Computed values

Task: estimate the r2SCAN molecular dynamics result for the recoil ejection of Cl from the surface of Cl-modified Si(100) (6.8 Cl atoms/nm² added to the clean p(2×2) buckled-dimer surface) (primary knock-on atom Cl in the topmost position, 1 Cl–Si bond to the slab, directed along the normal toward vacuum, 1.18 nm² cell, 0 K) (remark: this method missed its lab check on differences between elements' cohesive energies; from the kinematics of one elastic head-on hit from behind, so not a sputtering threshold).
Answer: minimum He ion energy needed to transfer the threshold recoil energy 13.8 eV, minimum Ne ion energy needed to transfer the threshold recoil energy 5.43 eV, minimum Ar ion energy needed to transfer the threshold recoil energy 5.04 eV, minimum Kr ion energy needed to transfer the threshold recoil energy 6.01 eV, minimum Xe ion energy needed to transfer the threshold recoil energy 7.50 eV and electron energy at which the maximum energy transfer T_max equals the threshold recoil energy 75.6 keV